First-principles data

With LDA, we obtain for the (0 0 1) cotunnite lead chloride surface (space group Pnma) (slab thickness = 5.0 Å) an ionization potential (IP) of 7.25 eV.

With r2SCAN+D4, we obtain for the (1 0 0) Cd₃Zn₂S₅ surface (space group C2) (slab thickness = 17.9 Å) an ionization potential (IP) of 6.24 eV.

Calculations on the (112̄0) K₅LiSb₂ surface (space group R3̄m) (slab thickness = 11.9 Å) with GGA-PBEsol yield an ionization potential (IP) of 2.82 eV.

With GGA-PBEsol, we obtain for the (010) surface of Ga3NP2 (space group Imm2) (16.4 Å film) an ionization potential (IP) of 5.23 eV.